Calculated properties

We ran PBEsol on HSE06 bands + spin-orbit coupling on HfSiC2 (P3m1, #156) (-0.8% [1-100] uniaxial strain) and found that its orientation-averaged mobility of holes at 300 K is 43.71 cm² V⁻¹ s⁻¹, its hole mobility along the stress direction at 300 K is 54.66 cm² V⁻¹ s⁻¹ and its μp (⊥ stress, avg., 300 K) is 38.23 cm² V⁻¹ s⁻¹.
We ran PBEsol on HSE06 bands + spin-orbit coupling on macedonite (TiPbO3) (+2% equibiaxial strain in (001)) and found that its orientation-averaged mobility of holes at 300 K is 81.28 cm² V⁻¹ s⁻¹, its average hole mobility in the strained plane at 300 K is 100.4 cm² V⁻¹ s⁻¹ and its hole mobility perpendicular to the strained plane at 300 K is 43.00 cm² V⁻¹ s⁻¹.
When AlBAs2 (P-4m2, #115) (+2% equibiaxial strain in (001)) is calculated with PBEsol on HSE06 bands + spin-orbit coupling, the orientation-averaged mobility of holes at 300 K is 645.9 cm² V⁻¹ s⁻¹ and the average hole mobility in the strained plane at 300 K is 679.3 cm² V⁻¹ s⁻¹.
We ran PBEsol on HSE06 bands + spin-orbit coupling on ordered Ga0.5Al0.5P (P-4m2, #115) (-1% equibiaxial strain in (001)) and found that its orientation-averaged mobility of holes at 300 K is 199.2 cm² V⁻¹ s⁻¹, its average hole mobility in the strained plane at 300 K is 205.4 cm² V⁻¹ s⁻¹ and its hole mobility perpendicular to the strained plane at 300 K is 186.9 cm² V⁻¹ s⁻¹.
We ran PBEsol on HSE06 bands + spin-orbit coupling on AlBP2 (P-4m2) (-0.75% biaxial strain in the (110) plane) and found that its orientation-averaged mobility of holes at 300 K is 542.4 cm² V⁻¹ s⁻¹, its average hole mobility in the strained plane at 300 K is 543.2 cm² V⁻¹ s⁻¹ and its hole mobility perpendicular to the strained plane at 300 K is 540.8 cm² V⁻¹ s⁻¹.
When AlCaSiH (P3m1, #156) is calculated with PBEsol on HSE06 bands + spin-orbit coupling, the orientation-averaged mobility of holes at 300 K is 359.7 cm² V⁻¹ s⁻¹, the 300 K ab-plane hole mobility μh is 419.0 cm² V⁻¹ s⁻¹, the μh along c at 300 K is 240.9 cm² V⁻¹ s⁻¹, the average hole mobility in the strained plane at 300 K is 419.0 cm² V⁻¹ s⁻¹ and the hole mobility perpendicular to the strained plane at 300 K is 240.9 cm² V⁻¹ s⁻¹.
We ran PBEsol on HSE06 bands + spin-orbit coupling on calcium zinc nitride (Ca2ZnN2) (I4/mmm, #139) and found that its orientation-averaged mobility of holes at 300 K is 31.63 cm² V⁻¹ s⁻¹, its 300 K ab-plane hole mobility μh is 39.49 cm² V⁻¹ s⁻¹ and its μh along c at 300 K is 15.90 cm² V⁻¹ s⁻¹.
We ran PBEsol on HSE06 bands + spin-orbit coupling on B2PSb (R3m, #160) (remark: doubtful) and found that its orientation-averaged mobility of holes at 300 K is 2288 cm² V⁻¹ s⁻¹, its 300 K ab-plane hole mobility μh is 2959 cm² V⁻¹ s⁻¹, its μh along c at 300 K is 947.2 cm² V⁻¹ s⁻¹, its average hole mobility in the strained plane at 300 K is 2959 cm² V⁻¹ s⁻¹ and its hole mobility perpendicular to the strained plane at 300 K is 947.2 cm² V⁻¹ s⁻¹.